We ran GGA-PBE on NiEr3Si3 (space group C2/m) and found that its formation energy per atom is -0.8 eV per atom.
When RhLaSi3 (space group I4mm) is calculated with PET-MAD-S 1.6 (machine-learned potential), the formation energy per atom is -0.9 eV per atom.